{"formula": "zinc blende GeSi", "sg": "#216", "case": "Pd replacing Si", "xc": "r²SCAN with HSE06 band edges", "remark": "less sure for a partly filled d or f shell", "donor level (0/+) above Ev [eV]": 0.27, "donor level (0/+) below Ec [eV]": 0.82}
{"formula": "extra Rh atom in amorphous SiOₓ with x = 1.5", "case": "charge q = +2, EF − E_VBM = Eg/2, mean of the per-cell minimum-energy sites", "xc": "DD-PBE0 on r²SCAN geometries", "remark": "not checked against measurements; the glass is a bond-switching model; the glass settled further in some cells; charge or spin leaves the guest in some cells", "E_sol (ref. free Rh atom) [eV]": -0.29}